DFT results

rhombohedral SrIn [R-3m], starting model isostructural with CuPt by HSE12s → V/N 37.2 Å^3/atom